First-principles data

Compound  Symmetry  System  Method  Remark  Result  experiment
L10 NiPt  -  -  PBEsol+DMFT  -  highest long-lived on-site d-electron moment in the paramagnetic (PM) phase 0.323 Bohr magnetons; largest equal-time local magnetic moment of any d shell 1.066 Bohr magnetons  -
L12 TmPt3(111)  -  4.7 Å slab  DFT (PBEsol)  -  net magnetic moment μ 0.5 μB/atom  -
TiTaW4  Cmmm  -  EAM (force field)  -  incompressibility 241 GPa  -
Ti2RhPtCu2Al2  #115  neutral copper vacancy (VCu) (site 2 of 2), pure-element reservoirs, 32-atom supercell  vdW-DF-cx  doubtful: it includes the strain energy of another functional's geometry  formation energy 0.7 eV  -
SrLaBiZrO6  #146  -  TASK  -  reciprocal of the direction-averaged inverse hole effective mass 1.904 m0  -
boron monoselenide  #42  two-dimensional crystal, number of layers: 3  PET-MAD-S 1.6+D3(BJ) (machine-learned potential)  -  energy of cleavage 0.3 J/m²  -
TaTi3P4  C2  -  DFT (r2SCAN)  -  average volume per atom 16 Å^3/atom  -
HfPo  #194  neutral polonium vacancy (VPo), supercell of 36 atoms  EV93  -  density of states N(E) averaged over approximately EF ± 0.4 eV 0.611 states/eV per atom  -
Sc2NbSi2  #127  tungsten incorporated on the niobium sublattice (WNb), 1 in every 6 substituted  r2SCAN+SOC  -  energy of substitution 0.6 eV  -
SnSi  #4  -  r2SCAN+rVV10  -  median optical excitation energy 2.421 eV  -
TaWSe3Te  #187  neutral tantalum vacancy (VTa), supercell of 36 atoms  hybrid DFT (HSE06)  -  density of states N(E) averaged over approximately EF ± 0.4 eV 0.237 states/eV per atom  -
strontium selenite(100)  #11  4.2 Å slab  DFT (PBEsol)  -  valence band maximum below the vacuum level 5.6 eV  -
chalcopyrite zinc silicon arsenide  -  -  evGW@r2SCAN  -  computed E_gap 1.7 eV  band gap = 1.7 eV (chalcopyrite, 298 K)
Ti6In2N  -  (111)-oriented film, ~10 Å thick, indexed on the ordered crystal's axes, outermost In replaced by Al  hybrid DFT (HSE06)  -  net magnetic moment μ 0.5 μB/atom  -
NbRhPtCu  #119  palladium incorporated on the platinum sublattice (PdPt), 1 in every 8 substituted  DFT (PBEsol)  -  density of states N(E) averaged over approximately EF ± 0.4 eV 0.435 states/eV per atom  -
Mn3P(001)  #63  3.4 Å slab  r2SCAN+rVV10  not the ground state  net magnetic moment μ 3.0 μB/atom  -
Ca2Pd4InSn  -  (10-10)-oriented film, around 8 angstroms thick, outermost calcium swapped out for europium  DFT (PBEsol)  -  work function Φ 3.4 eV  -
La2CoSi(11-20)  #160  6.1 Å slab  HISS  doubtful: it includes the strain energy of another functional's geometry  E_surf 1.0 J/m²  -
YTaGe  I4/mmm  neutral Ge-on-Ta antisite, 30-atom cell  DFT (r2SCAN)  -  avg. 1NN radial relaxation around the defect (+ outward, − inward) -0.018 angstrom; maximum host-atom displacement 0.166 angstrom  -
aluminum monoxycarbide  #166  germanium incorporated on the aluminum sublattice (GeAl) (next to 6 C), 1 in every 16 substituted  hybrid DFT (HSE06)  doubtful: it includes the strain energy of another functional's geometry  energy of substitution 4.2 eV  -
In3GaP3Sb(010)  #38  8.4 Å slab  DFT (r2SCAN)  -  EA 4.1 eV  -
Hf5TaFe4  #123  -  PET-OMat-S (machine-learned potential)  without LO-TO splitting  top zone-centre optical mode 237 1/cm  -
LaScNi2Ga2(10-10)  #164  14.7 Å slab  DFT (r2SCAN)  doubtful: the cells may differ in a second way, such as a distortion that only some of them made, so their differences needn't come from the stated change  density of states N(E) averaged over approximately EF ± 0.2 eV 0.689 states/eV per atom  -
AuIn  -  (001) film, about 13 Å thick, with Ag for the outermost In  hybrid DFT (HSE06)  -  computed E_gap 0.0 eV  -